Within DFT-r2SCAN, ZrTiN₂ [R-3m, no. 166] is found to have a formation energy of -1.90 eV/atom.
Within DFT-HSE06, Zr₆AlSn [P4/mmm, no. 123] (remark: doubtful: it includes the strain energy of another functional's geometry) is found to have a formation energy of -0.34 eV/atom.
Within DFT-HSE06, CaCo₂Ge₂ [I4/mmm, no. 139] (remark: doubtful: it includes the strain energy of another functional's geometry) is found to have a formation energy of -0.25 eV/atom.
TiHfCAs [P-6m2, no. 187] was studied in DFT-PBEsol, where its formation energy equals -0.98 eV/atom.
Within r2SCAN-L, Ba₂AuCuP₂ [P-6m2, no. 187] is found to have a formation energy of -0.90 eV/atom.
Within optPBE-vdW, Cu₂SnTe₃ [Imm2, no. 44] is found to have a formation energy of -0.13 eV/atom. Experimentally, Cu2SnTe3 (phase not stated) has a formation enthalpy of -118.7 kJ/mol (298 K, EMF).
TaTiRu3 [Cmcm] was studied in DFT-PBEsol, where its formation energy equals -0.34 eV/atom.
Within DFT-PBEsol, Ti₄InSiN₂ [P-6m2, no. 187] is found to have a formation energy of -1.29 eV/atom.
ZrRhAu₂ [P4/mmm, no. 123] was studied in DFT-r2SCAN, where its formation energy equals -0.48 eV/atom.
Within SevenNet-l3i5 (machine-learned potential), TiZnAl [P-6m2, no. 187] is found to have a formation energy of -0.37 eV/atom.
AgCdAsO4 [I-4] was studied in PBEsol+D3 (remark: doubtful: it includes the strain energy of another functional's geometry), where its formation energy equals -0.88 eV/atom.
ScCuOSe [P4/nmm, no. 129] was studied in DFT-HSE06, where its formation energy equals -2.03 eV/atom.
CaBiBO₄ [C2/m, no. 12] was studied in DFT (LDA) (remark: doubtful: it includes the strain energy of another functional's geometry), where its formation energy equals -2.54 eV/atom.
Within DFT-HSE06, Ca3Hf2ZrBi6 [C2/m] is found to have a formation energy of -0.64 eV/atom.
YAu₂As₂ [P-3m1, no. 164] was studied in DFT-HSE06, where its formation energy equals -0.62 eV/atom.
BiAlSe₃ [R3m, no. 160] was studied in MACE-MPA-0+D3(BJ) (machine-learned potential), where its formation energy equals -0.60 eV/atom.
Mo₂Sn₃Si [Fmm2, no. 42] was studied in BEEF-vdW, where its formation energy equals 0.12 eV/atom.
Nb₂VRh [P4/mmm, no. 123] was studied in DFT (LDA), where its formation energy equals -0.23 eV/atom.
CuSbSn [F-43m, no. 216] was studied in r2SCAN+D3(BJ) (remark: doubtful: it includes the strain energy of another functional's geometry), where its formation energy equals 0.12 eV/atom.
Within RPA@r2SCAN, Cs₂Te [Fm-3m, no. 225] is found to have a formation energy of -1.24 eV/atom. When Cs2Te (Pnma) is measured, the formation enthalpy is -361.42 kJ/mol (solution calorimetry).
Within PET-OMat-S (machine-learned potential), Ga₂AlP₃ [Cmc2₁, no. 36] is found to have a formation energy of -0.48 eV/atom.
Within r2SCAN+SOC, Sc4IrZn3 [P4/mmm] is found to have a formation energy of -0.62 eV/atom.
Within DFT-r2SCAN, RhNiCuSi [F-43m, no. 216] is found to have a formation energy of -0.42 eV/atom.
Within DFT-PBEsol, Cu₂ZnPbO₄ [C2/m, no. 12] is found to have a formation energy of -0.83 eV/atom.